Calculated properties

- GaInPt₂ (Pmmn): r2SCAN, for the best-conducting or the mean polarisation (remark: above a zero of ε1 at 9.46 eV that is too damped to count) ħω_p of the lowest plasmon (most conductive polarisation or polarisation average) 13.17 eV
- Sc4SnS2 (Pnma), no spin: r²SCAN enthalpy of formation -1.45 eV per atom